[r²SCAN+rVV10] SiMe3(OEt) adsorbed on Ru(0001), with a quarter layer of O in hcp hollows (2×2), intact molecule, surface coverage 0.99 nm^-2: shortest adsorbate–surface H–Ru distance = 2.08 Å, largest change in carbon-hydrogen bond length on adsorption = 0.027 Å, largest change in silicon-carbon bond length on adsorption = 0.010 Å
[rev-vdW-DF2] H₂ on unpassivated RuAl(110), intact molecule, surface coverage 1.00 nm^-2 (remark: partly dissociated, with a bond stretched by over 18%): shortest adsorbate–surface H–Ru distance = 1.71 Å